crystal, space group, functional, result
ErNiGe2, Cmcm, r²SCAN, nearest-neighbour bond length d(Ni–Ge) 2.27 Å; nearest-neighbour bond length d(Er–Ge) 3.08 Å
GeMnSe₄Tl₂, "I-42m, no. 121", r²SCAN+rVV10, nearest-neighbour bond length d(Ge–Se) 2.38 Å; nearest-neighbour bond length d(Mn–Se) 2.57 Å; minimum Tl–Tl interatomic distance 3.27 Å
Pd5TlSb, P4/mmm, r²SCAN, nearest-neighbour bond length d(Pd–Sb) 2.64 Å; minimum Pd–Pd interatomic distance 2.87 Å; nearest-neighbour bond length d(Pd–Tl) 2.87 Å
KCoNpCl6, P312, r²SCAN+U+rVV10, nearest-neighbour bond length d(Co–Cl) 2.47 Å; nearest-neighbour bond length d(Np–Cl) 2.75 Å; nearest-neighbour bond length d(K–Cl) 3.08 Å
Na₂Np₂O₇, "P2₁/c, no. 14", r²SCAN, nearest-neighbour bond length d(Np–O) 1.83 Å; nearest-neighbour bond length d(Na–O) 2.45 Å
WFeNi2, I-4m2, r²SCAN, nearest-neighbour bond length d(Fe–Ni) 2.55 Å; nearest-neighbour bond length d(W–Fe) 2.55 Å; nearest-neighbour bond length d(W–Ni) 2.55 Å
CNi₆Sc₂, "P4/mmm, no. 123", r²SCAN, nearest-neighbour bond length d(Ni–C) 1.89 Å; nearest-neighbour bond length d(Sc–Ni) 2.58 Å
BaEu2Ti2O7, I4/mmm, r²SCAN, nearest-neighbour bond length d(Ti–O) 1.96 Å; nearest-neighbour bond length d(Eu–O) 2.37 Å; nearest-neighbour bond length d(Ba–O) 2.79 Å
Na2NdPmTe4, P2/m, r²SCAN+rVV10, nearest-neighbour bond length d(Pm–Te) 3.16 Å; nearest-neighbour bond length d(Nd–Te) 3.17 Å; nearest-neighbour bond length d(Na–Te) 3.22 Å
Cs3TiBr7, P4/mbm, r²SCAN+rVV10, nearest-neighbour bond length d(Ti–Br) 2.50 Å; nearest-neighbour bond length d(Cs–Br) 3.58 Å
Br₆PbZn₂, "C2/c, no. 15", r²SCAN+rVV10, nearest-neighbour bond length d(Zn–Br) 2.40 Å; nearest-neighbour bond length d(Pb–Br) 2.88 Å
AuCo₂Zr₂, "P4/mbm, no. 127", r²SCAN, minimum Co–Co interatomic distance 2.35 Å; nearest-neighbour bond length d(Zr–Co) 2.62 Å; nearest-neighbour bond length d(Co–Au) 2.82 Å
Sc3Rh2In4, P-6, r²SCAN, nearest-neighbour bond length d(Rh–In) 2.71 Å; nearest-neighbour bond length d(Sc–Rh) 2.75 Å; minimum In–In interatomic distance 2.86 Å
SV, "P-6m2, no. 187", r²SCAN, nearest-neighbour bond length d(V–S) 2.39 Å
ClHg₃O₄P, "P2₁3, no. 198", r²SCAN, nearest-neighbour bond length d(P–O) 1.52 Å; nearest-neighbour bond length d(Hg–O) 2.24 Å; nearest-neighbour bond length d(Hg–Cl) 2.79 Å
AcH₂O₆Pu, "P-1, no. 2", r²SCAN+U, nearest-neighbour bond length d(O–H) 0.98 Å; nearest-neighbour bond length d(Pu–O) 1.83 Å; nearest-neighbour bond length d(Ac–O) 2.62 Å
AgMnS₄Ti, "Imma, no. 74", r²SCAN, nearest-neighbour bond length d(Ti–S) 2.42 Å; nearest-neighbour bond length d(Mn–S) 2.44 Å; nearest-neighbour bond length d(Ag–S) 2.45 Å
Eu2Mn5Al12, R-3m, r²SCAN, nearest-neighbour bond length d(Mn–Al) 2.57 Å; minimum Al–Al interatomic distance 2.60 Å; minimum Mn–Mn interatomic distance 2.64 Å; nearest-neighbour bond length d(Eu–Al) 3.29 Å
RhIrCu, P4/nmm, r²SCAN, minimum Cu–Cu interatomic distance 2.47 Å; nearest-neighbour bond length d(Rh–Cu) 2.61 Å; nearest-neighbour bond length d(Rh–Ir) 2.68 Å
Al₂Sn₃Sr₃, "Cmcm, no. 63", r²SCAN, nearest-neighbour bond length d(Al–Sn) 2.81 Å; nearest-neighbour bond length d(Sr–Sn) 3.25 Å; nearest-neighbour bond length d(Sr–Al) 3.40 Å
BCrTi, "C2/m, no. 12", r²SCAN, minimum B–B interatomic distance 1.80 Å; nearest-neighbour bond length d(Cr–B) 2.15 Å; nearest-neighbour bond length d(Ti–B) 2.34 Å
AgBr₈Cs₃Mn₂, "P-3m1, no. 164", r²SCAN+U+rVV10, nearest-neighbour bond length d(Mn–Br) 2.44 Å; nearest-neighbour bond length d(Ag–Br) 2.83 Å; nearest-neighbour bond length d(Cs–Br) 3.44 Å
C₂₆H₁₈I₂N₂Pd, "P-1, no. 2", r²SCAN+rVV10, nearest-neighbour bond length d(H–C) 1.08 Å; nearest-neighbour bond length d(N–C) 1.35 Å; minimum C–C interatomic distance 1.37 Å; nearest-neighbour bond length d(N–Pd) 2.05 Å; nearest-neighbour bond length d(Pd–I) 2.64 Å
CrMg₂Pd₉, "P4/mmm, no. 123", r²SCAN, nearest-neighbour bond length d(Cr–Pd) 2.75 Å; minimum Pd–Pd interatomic distance 2.75 Å; nearest-neighbour bond length d(Mg–Pd) 2.77 Å